Calculated properties

HSE06-D3(BJ)//r2SCAN+rVV10 gives bis(ethylcyclopentadienyl)ruthenium adsorbed on a full inhibitor layer of acetic acid (bound by AcOH + OH* → C2H3O2* + H2O; 3.4 per nm²), less one molecule per cell, on amorphous WO3 with 4.1 OH per nm² (a model of tungsten's native oxide) (1.46 nm² cell) (remark: not checked against measurements; its electronic state is in doubt; one patch of a glass that a learned potential made) a molecular E_ads, negative for exothermic adsorption of -1.09 eV. optB88-vdW//r2SCAN+rVV10 gives AsH3 adsorbed on amorphous HfO2 with 6.7 OH per nm² (1.19 nm² cell) (remark: not checked against measurements; one patch of a glass that a learned potential made) a molecular E_ads, negative for exothermic adsorption of -0.54 eV. r2SCAN+rVV10 gives Si2Cl6 adsorbed on OH-terminated amorphous SiO₂ (4.1 OH nm⁻²) (1.45 nm² cell) (remark: not checked against measurements; one patch of a glass that a learned potential made; the slab has a lower form) a molecular E_ads, negative for exothermic adsorption of -0.77 eV. HSE06-D3(BJ)//r2SCAN+rVV10 gives MoCl5 adsorbed on a full inhibitor layer of butylphosphonic acid (bound by BuPO3H2 + H* → PC4H10O3* + H2; 5.1 per nm²) on Si(100) (2×1) reconstructed surface with every dimer atom capped by one H (1.18 nm² cell) (remark: not checked against measurements; its electronic state is in doubt) a molecular E_ads, negative for exothermic adsorption of -0.58 eV.